Computed values

With r2SCAN+rVV10, we obtain for the reaction Ca-O + NH3 → Ca-NH2 + H-O of one molecule with one Ca-O bond in CaMgSi2O6 in the amorphous state (at one 2.44 Å bond picked as typical, with the attacked Ca bonded to 5 O, and the leaving O to 1 Si, 1 Mg and 2 Ca at angles of 90°, 95° and 123° to the bond, with the molecule beside it, before it reacts) (remark: a learned potential made the glass) a distance of the departing oxygen atom from the attacked calcium atom of 2.43 angstrom, a r(Ca_attacked–N_molecule) of 2.38 angstrom, an internuclear distance r from the transferred H to the N of the attacking molecule of 1.02 angstrom and an interatomic distance between the departing O and the migrating H of 3.88 angstrom.